DFT results

According to GGA-PBEsol, Ba2SiS4 [Ama2] has an electron effective mass m* of 0.87 m0. According to rSCAN, ZnSnP2 [Fdd2] has an electron effective mass m* of 0.10 m0.